First-principles data

When lanthanum oxide (No. 191) (started as P-62m) is calculated with PBEsol, the total-energy difference E − E_P3̄m1 is 248.7 meV atom⁻¹.